First-principles data

- (001) ScSbS3 surface in Pnma: r2SCAN+rVV10 surface energy 0.23 J/m²
- Ag8In7IrTe8Se8 in C2: HSE theoretical band gap 0.69 eV
- Hf2PbB (hafnium lead boride) in P63/mmc: r²SCAN bulk modulus 113 GPa
- Ti2CuSi4 (titanium copper silicide) in Cmcm: GGA-PBEsol formation energy -0.59 eV per atom
- (-111) Ba8W7N24Se surface in P1: r²SCAN (remark: may be polar) surface energy 0.45 J/m²
- TaW2B4 (tantalum tungsten boride) in Immm, (110) surface plane: r²SCAN surface energy 2.23 J/m²
- Bi8CrSb3S16Br4 in C2/m: r2SCAN+rVV10 largest atomic moment 2.77 μB, magnetisation 0.00 T, lead of parallel spins over the best other order -3 meV per magnetic atom
- dinickel boride in I4/mcm, Ne(i) center: r²SCAN (remark: with the framework broken) binding energy of one added Ne atom -8.29 eV
- calcium tantalum oxynitride in Pna21, ion: O, by: vacancy, directions: 1: r2SCAN (on a learned potential's structures, which DFT didn't relax again where its forces were small, with any size correction from that potential's own relaxations) (remark: here with no correction for the supercell's size) migration barrier for O by vacancies along the easiest path 0.90 eV
- CaLaCrMoO6 in Pc: r2SCAN+U net magnetic moment 0.10 μB per atom
- BaSn3O4 (barium tin oxide) in P-62c, Zn(i) center: r2SCAN, against HSE06's band edges defect's donor level, below the conduction-band bottom 1.46 eV, defect's deepest level, from the nearer band edge 1.11 eV
- Mn-Fe-Ga compound Mn3FeGa2 in Cm: r²SCAN (remark: 76% if the elements aren't told apart) share of the equilibrium shape on its main form of face 39 %
- Mn2Pd4AlSn in P4/mmm: r²SCAN volume 15.4 Å³ per atom
- Gd24ScGa7O48 (gadolinium scandium gallium oxide) in Cm: r²SCAN (remark: the magnetic order is undecided) net magnetic moment 0.00 μB per atom
- Y3ScO6 in Ia-3, Pd on Sc's site: r2SCAN, against HSE06's band edges defect's donor level, below the conduction-band bottom 3.05 eV, defect's acceptor level, above the valence-band top 2.65 eV, defect's deepest level, from the nearer band edge 2.65 eV, peak of the defect's emission 1.40 eV, defect's classical barrier to capture 0.37 eV
- Bi15AlZr8O40 (bismuth aluminum zirconium oxide) in P1: r2SCANh (remark: with spin-orbit coupling) energy above competing phases 89 meV/atom